Calculated properties

Within r²SCAN+rVV10, C14H18Cu2N2O14 [P-1] is found to have a bandgap pressure coefficient αP of -85.1 meV/GPa, a theoretical slope of Eg versus the natural logarithm of volume of 1.81 eV, a theoretical direct band gap deformation potential ∂Eg,dir/∂ln V of 1.78 eV and a bulk modulus of 21.2 GPa.